Mo(OH)(ads) → Mo(ads) + OH(ads) on Mo(110) was studied in harmonic transition-state theory on optB88-vdW//rev-vdW-DF2 (remark: the same calculation in rev-vdW-DF2 missed its lab check on barriers), where its log10 of the forward rate constant in s⁻¹ at 200 °C equals 9.9, its log10 of the forward rate constant in s⁻¹ at 300 °C equals 10.4, its log10 of the forward rate constant in s⁻¹ at 400 °C equals 10.8 and its log10 of the reverse rate coefficient in s⁻¹ per surface site at 300 °C, for unit coverages of the reacting species equals 7.3.
*CH₃NHCH₂ → *CH₃NHCH + *H over Ru(0001) was studied in harmonic transition-state theory on RPBE//rev-vdW-DF2, where its log10 of the forward rate constant in s⁻¹ at 200 °C equals 10.1, its log10 of the forward rate constant in s⁻¹ at 300 °C equals 10.6, its log10 of the forward rate constant in s⁻¹ at 400 °C equals 11.0 and its log10 of the reverse rate coefficient in s⁻¹ per surface site at 300 °C, for unit coverages of the reacting species equals 8.1.